First-principles data

Within optB86b-vdW, the SeWS/SWSe bilayer of Janus WSSe in the AbA BcB configuration (at -4% biaxial strain, sites lettered from the bottom, anions in capitals) (remark: not checked against measurements) is found to have a valence band maximum relative to the vacuum above of -5.037 eV and a conduction band minimum relative to the vacuum above of -3.715 eV.

Within rev-vdW-DF2 with spin-orbit coupling, a bilayer of GaSe-type GaInS2 (S-In-Ga-S from the bottom) on ZrS2 in AbC AbbA stacking (sites lettered from the bottom, anions in capitals, strained to a common lattice) (remark: not checked against measurements) is found to have a valence band maximum relative to the vacuum above (at 0.24 of the way from Γ to K) of -6.190 eV, a share of the valence band maximum on layer 1 from the bottom of 35 %, a share of the valence band maximum on layer 2 from the bottom of 65 %, a conduction band minimum relative to the vacuum above (at M) of -5.084 eV, a share of the conduction band minimum on layer 1 from the bottom of 99 % and a share of the conduction band minimum on layer 2 from the bottom of 1 %.